| Compound | Space group | Theory | Remark | net magnetic moment μ [μB/atom] |
|---|---|---|---|---|
| KCuSe | R-3c | r2SCAN+rVV10 | - | 0.0 |
| NaTl3(SeO3)2 | P-3m1 | r2SCAN+rVV10 | - | 0.0 |
| Tl2MgSnSe4 | P42/mcm | r2SCAN+rVV10 | - | 0.0 |
| BaCrHO2 | Cm | r2SCAN meta-GGA | - | 0.0 |
| TiVRhAl | F-43m | GGA-PBE | - | 0.7 |
| LaPtCu | Pnma | r2SCAN meta-GGA | - | 0.0 |
| MgMn2F6 | C2/m | GGA-PBE | - | 0.6 |
| Mg(BF4)I | P3 | r2SCAN meta-GGA | - | 0.0 |
| chromium(II,III) fluoride | C2/c | r2SCAN meta-GGA | - | 0.0 |
| LuHfHO3 | R3m | r2SCAN meta-GGA | - | 0.0 |
| PNCl2 | P41 | rev-vdW-DF2 | - | 0.0 |
| YBe2F7 | Cmmm | GGA-PBE | - | 0.0 |
| CuZnI3 | C2221 | r2SCAN+rVV10 | - | 0.0 |
| α-titanium nitride iodide | - | rev-vdW-DF2 | - | 0.0 |
| magnesium metasilicate ilmenite | - | r2SCAN+U | - | 0.0 |
| Cs5HoTe4 | P-4m2 | GGA-PBE | 4f moments left out | 0.0 |
| Y2Ga3 | Immm | GGA-PBE | - | 0.0 |
| Zr3O4 | I-43d | GGA-PBE | - | 0.0 |
| CaRhTe | P63/mmc | GGA-PBE | - | 0.0 |
| KAgCoTe2 | Cccm | r2SCAN+rVV10 | - | 0.0 |
| BaCu2HfSe4 | C2/m | r2SCAN+rVV10 | - | 0.0 |
| MgCo2P2 | I4/mmm | r2SCAN meta-GGA | - | 0.2 |
| Pt2SnTe2 | C2/m | r2SCAN+rVV10 | - | 0.0 |
| 2,4,6-trichloro-1,3,5-triazine | C2/c | r2SCAN+rVV10 | - | 0.0 |
| TlFe2S3 | P21/m | r2SCAN meta-GGA | - | 0.0 |
| NaMnV2S6 | C2/m | r2SCAN meta-GGA | - | 0.0 |
| LuTlH3 | Pm-3m | r2SCAN meta-GGA | - | 0.0 |
| NaAl3Ge2O9 | P-3 | r2SCAN meta-GGA | - | 0.0 |
| Tl2ZnBr4 | P21 | r2SCAN+rVV10 | - | 0.0 |
| Cs2AsBrCl4 | I4mm | r2SCAN+rVV10 | - | 0.0 |
| Nb6InSn | Pm-3 | GGA-PBE | - | 0.0 |
| Rb3Cu3Bi2 | R-3m | r2SCAN+rVV10 | - | 0.0 |